{"formula": "Ni3Zn3Ga", "sg": "R-3m", "case": "Hg substituting for Ga, 1 in 4", "xc": "HSE06", "electronic DOS in a window of about ±0.4 eV centered on the Fermi energy [states/eV per atom]": 0.297}
{"formula": "Fr2Na3Br5", "sg": "C2/m, #12", "case": "neutral interstitial oxygen atom (O_i), 30-atom host supercell", "xc": "LDA", "remark": "doubtful: differences from other cells or methods may come from unequal k-meshes, smearings or other settings", "largest atomic spin magnetic moment [Bohr magnetons]": 1.114}
{"formula": "Al2BAs3", "sg": "I-4m2, #119", "case": "(100)-oriented surface, 9.4 Å thick", "xc": "N12-SX", "computed E_gap [eV]": 0.39}
{"formula": "famatinite-type Cu3SbSe4", "case": "substitutional molybdenum on the copper site (Mo_Cu) (site 1 of 2), 6.67% Mo doping", "xc": "r²SCAN", "a-axis length [Å]": 5.749, "lattice constant c [Å]": 11.18, "average of the 4 shortest interatomic distances from the doping site [Å]": 2.366, "relative change in volume per atom [%]": 2.069}
{"formula": "Zr5Pb3As", "sg": "P63/mcm", "case": "Zn substituting for As, 1 in 4", "xc": "r²SCAN", "electronic DOS in a window of about ±0.4 eV centered on the Fermi energy [states/eV per atom]": 0.536}
{"formula": "InGa3AlP5", "sg": "Cm", "case": "(010) surface, 3.9 Å film", "xc": "HSE06", "computed E_gap [eV]": 2.69}
{"formula": "iron monosilicide", "case": "slab cut parallel to the (110) plane, thickness ~14 Å, Os replacing the outermost Fe atoms", "xc": "TASK", "computed E_gap [eV]": 0.00}
{"formula": "BaRhZn2", "sg": "R3m, #160", "xc": "PBEsol", "remark": "without LO-TO splitting", "highest-frequency Γ mode without LO–TO splitting [cm-1]": 224}
{"formula": "BaAg3Sn", "sg": "I4mm, #107", "case": "substitutional cadmium on the silver site (Cd_Ag) (5-fold site), 1 of 15 replaced", "xc": "PBEsol", "remark": "doubtful: the average over energy may be far from the value at the Fermi level itself, and can even change the other way", "electronic DOS in a window of about ±0.4 eV centered on the Fermi energy [states/eV per atom]": 0.424}
{"formula": "Mg2AuAg", "sg": "Fm-3m, #225", "case": "substitutional lithium on the magnesium site (Li_Mg), 1 of 16 replaced", "xc": "SevenNet-l3i5 (machine-learned potential)", "ΔE_sub [eV]": 0.00}
{"formula": "Ti4Ru5Sn", "sg": "P4/mmm, #123", "xc": "PET-OMat-S (machine-learned potential)", "frequency of the lowest Γ-point optical mode (negative values denote imaginary frequencies) [cm-1]": 65.46}
{"formula": "Zr3Ti4NiSi8", "sg": "Pm, #6", "xc": "r²SCAN", "a-axis length [Å]": 5.133, "length of lattice vector b [Å]": 3.711, "lattice constant c [Å]": 13.04}
{"formula": "LaYAl2", "sg": "P4/mmm, #123", "case": "substitutional gallium on the aluminum site (Ga_Al), 1 of 16 replaced", "xc": "PET-OMat-S (machine-learned potential)", "ΔE_sub [eV]": -0.37}
{"formula": "Sc4Rh8Zn2CdGa", "sg": "I4/mmm, #139", "xc": "PET-MAD-S 1.6 (machine-learned potential)", "volume [Å³/atom]": 15.1}
{"formula": "Ti3Te", "sg": "Pm-3n, #223", "xc": "PET-OMat-S (machine-learned potential)", "bulk elastic modulus [GPa]": 104}
{"formula": "Nb8Au", "sg": "I4/mmm, #139", "case": "(100)-oriented surface, 19.3 Å thick", "xc": "optB88-vdW", "electronic DOS in a window of about ±0.2 eV centered on the Fermi energy [states/eV per atom]": 1.070}
{"formula": "Cu2SnCl6", "sg": "R3, #146", "case": "free-standing 2D crystal, thickness of 4 layers", "xc": "r2SCAN+rVV10", "computed E_gap [eV]": 0.97}
{"formula": "Y8GaGe3Te4", "sg": "R-3m, #166", "case": "neutral yttrium-site vacancy (V_Y) (next to 3 Ge and 3 Te), 32-atom host supercell, chemical potentials taken from the elemental phases", "xc": "r²SCAN", "formation energy E_f [eV]": 5.02}
{"formula": "vanadium oxydibromide", "sg": "Immm, #71", "case": "free-standing 2D crystal, thickness of 2 layers", "xc": "r2SCAN+rVV10", "E_vac − E_VBM [eV]": 6.64}
{"formula": "In2PAs", "sg": "Pmn21", "case": "(100) surface, 10.6 Å film", "xc": "HISS", "computed minimum direct band gap [eV]": 1.786}
{"formula": "Sc5SbTe4", "sg": "I4/m, #87", "case": "neutral scandium-site vacancy (V_Sc) (next to 2 Sb and 4 Te), 30-atom host supercell", "xc": "r²SCAN", "avg. 1NN radial relaxation around the defect (+ outward, − inward) [Å]": -0.023, "maximum displacement of a host atom from its unrelaxed position [Å]": 0.045}
{"formula": "TiCrAlC", "sg": "P-6m2", "case": "neutral Al-on-Cr antisite, 32-atom cell, from the pure elements", "xc": "rMS-RPBEl", "remark": "doubtful: it includes the strain energy of another functional's geometry", "formation energy E_f [eV]": -0.16}
{"formula": "Hf2PdNi3Al2", "sg": "P3m1, #156", "case": "(11-20)-oriented surface, 10.2 Å thick", "xc": "PBEsol", "specific surface energy [J/m2]": 2.20}
{"formula": "antiperovskite Cu4N", "xc": "r²SCAN", "a-axis length [Å]": 3.826, "calculated density [g/cm³]": 7.950, "average distance from each atom to its closest neighbor [Å]": 2.072, "average distance from Cu to its 2 nearest neighbors [Å]": 2.111}
{"formula": "Pb2CGe", "sg": "R3m, #160", "xc": "PBEsol", "ΔHf [eV/atom]": 1.03}
{"formula": "VCo2Pt", "sg": "P4/mmm", "case": "neutral Co vacancy, 32-atom cell", "xc": "r²SCAN", "remark": "doubtful", "avg. 1NN radial relaxation around the defect (+ outward, − inward) [Å]": -0.009, "maximum displacement of a host atom from its unrelaxed position [Å]": 0.068}
{"formula": "ZrAu2", "sg": "I4/mmm, #139", "case": "(100)-oriented surface, 5.3 Å thick", "xc": "HSE06", "WF [eV]": 4.17}
{"formula": "Li2CaHfF8", "sg": "I-4, #82", "xc": "CAM-B3LYP", "computed width of the largest electronic gap close to EF [eV]": 12.77, "computed energy gap between occupied and unoccupied states [eV]": 12.77}
{"formula": "NbWO4", "sg": "I41md", "case": "neutral W vacancy, 36-atom cell", "xc": "HSEsol", "electronic DOS in a window of about ±0.4 eV centered on the Fermi energy [states/eV per atom]": 0.191}
{"formula": "PbSnRu2O6", "sg": "R3, #146", "case": "substitutional vanadium on the ruthenium site (site 1 of 2), 1 of 6 replaced", "xc": "r²SCAN", "electronic DOS in a window of about ±0.4 eV centered on the Fermi energy [states/eV per atom]": 0.371, "degree of spin polarisation around EF [%]": -74.52, "total spin magnetic moment of the cell [Bohr magnetons]": 5, "largest atomic spin magnetic moment [Bohr magnetons]": 0.844}
{"formula": "SrNi2ZnF8", "sg": "Cmmm, #65", "xc": "PBEsol", "magnetic moment per atom [Bohr magnetons per atom]": 0.33}
{"formula": "Ra2ZrO4", "sg": "I4/mmm", "case": "neutral Zr vacancy, 35-atom cell, from the pure elements", "xc": "r2SCAN+D3(BJ)", "formation energy E_f [eV]": 16.45}